Computed values

With r²SCAN+rVV10, we obtain for C4H14Cl2N2S2Te [P-1] a second-order elastic constant C44 of 6.9 GPa, a second-order elastic constant C55 of 5.5 GPa, a second-order elastic constant C66 of 4.8 GPa, a second-order elastic constant C14 of 0.5 GPa, a second-order elastic constant C15 of 2.5 GPa and a second-order elastic constant C16 of 0.2 GPa. With r2SCAN meta-GGA, we obtain for La3Pt4Au2 [C2/m] a shortest Pt–Pt distance of 2.66 Å, a NN Pt–Au separation of 2.70 Å and a NN La–Pt separation of 3.09 Å.